Simulation summary

Antimony replacing silver (7-fold site) in rhombohedral LaAg8Te6 (space group R-3) (1 in every 16 substituted) was studied in r2SCAN, where its density of states within about 0.4 eV of the Fermi energy equals 0.065 states/eV per atom.
Phosphorus replacing nitrogen in tetragonal Ca4Pd2N (space group I4/mmm) (1 in every 5 substituted) was studied in optPBE-vdW, where its density of states within about 0.4 eV of the Fermi energy equals 0.447 states/eV per atom.